First-principles data

## Al(CH3CH(CH2)CH3)2F on Al-terminated Ni2Al3(10-11)
detailed balance with unit sticking on RPBE//rev-vdW-DF2 results
remark: the same calculation in rev-vdW-DF2 missed its lab check on binding energies
common logarithm of the desorption rate coefficient k_des in s⁻¹ at 200 °C: 10.1
common logarithm of the desorption rate coefficient k_des in s⁻¹ at 300 °C: 11.6
common logarithm of the desorption rate coefficient k_des in s⁻¹ at 400 °C: 12.6

## NH3 adsorbed on the Al/Ru-terminated RuAl(110) surface
detailed balance with unit sticking on RPBE//rev-vdW-DF2 results
remark: the same calculation in rev-vdW-DF2 missed its lab check on binding energies
common logarithm of the desorption rate coefficient k_des in s⁻¹ at 200 °C: 9.6
common logarithm of the desorption rate coefficient k_des in s⁻¹ at 300 °C: 10.5
common logarithm of the desorption rate coefficient k_des in s⁻¹ at 400 °C: 11.1

## Rh(EtCp)(cod) adsorbed on Rh(100), cod: 1,5-cyclooctadiene
detailed balance with unit sticking on r2SCAN+rVV10//rev-vdW-DF2 results
remark: the same calculation in rev-vdW-DF2 missed its lab check on binding energies; an adsorbed state has a lower form, perhaps behind a barrier
common logarithm of the desorption rate coefficient k_des in s⁻¹ at 200 °C: -8.3
common logarithm of the desorption rate coefficient k_des in s⁻¹ at 300 °C: -3.7
common logarithm of the desorption rate coefficient k_des in s⁻¹ at 400 °C: -0.6

## H2O adsorbed on the (100) facet of NiAl with Al as the terminating layer
detailed balance with unit sticking on rev-vdW-DF2 results
remark: this method missed its lab check on binding energies
common logarithm of the desorption rate coefficient k_des in s⁻¹ at 200 °C: 6.7
common logarithm of the desorption rate coefficient k_des in s⁻¹ at 300 °C: 8.2
common logarithm of the desorption rate coefficient k_des in s⁻¹ at 400 °C: 9.2

## cod adsorbed on Ir(100), cod: 1,5-cyclooctadiene
detailed balance with unit sticking on rev-vdW-DF2 results
remark: this method missed its lab check on binding energies
common logarithm of the desorption rate coefficient k_des in s⁻¹ at 200 °C: -11.4
common logarithm of the desorption rate coefficient k_des in s⁻¹ at 300 °C: -6.1
common logarithm of the desorption rate coefficient k_des in s⁻¹ at 400 °C: -2.4

## Al(C2H5)Cl2 adsorbed on Al/Cu-terminated η2-CuAl(001) (axes b < c < a)
detailed balance with unit sticking on optB88-vdW//rev-vdW-DF2 results
remark: the same calculation in rev-vdW-DF2 missed its lab check on binding energies
common logarithm of the desorption rate coefficient k_des in s⁻¹ at 200 °C: -5.2
common logarithm of the desorption rate coefficient k_des in s⁻¹ at 300 °C: -1.2
common logarithm of the desorption rate coefficient k_des in s⁻¹ at 400 °C: 1.5

## ring fragment cyclo[C(CH2)CHCHCHCH] on Si-terminated ZrSi2(021), axes c < a < b
detailed balance with unit sticking on optB88-vdW//rev-vdW-DF2 results
remark: the same calculation in rev-vdW-DF2 missed its lab check on binding energies
common logarithm of the desorption rate coefficient k_des in s⁻¹ at 200 °C: -5.7
common logarithm of the desorption rate coefficient k_des in s⁻¹ at 300 °C: -1.6
common logarithm of the desorption rate coefficient k_des in s⁻¹ at 400 °C: 1.3

## SiCl3F adsorbed on the Co/Si-terminated CoSi2(110) surface
detailed balance with unit sticking on rev-vdW-DF2 results
remark: this method missed its lab check on binding energies
common logarithm of the desorption rate coefficient k_des in s⁻¹ at 200 °C: 12.4
common logarithm of the desorption rate coefficient k_des in s⁻¹ at 300 °C: 12.9
common logarithm of the desorption rate coefficient k_des in s⁻¹ at 400 °C: 13.3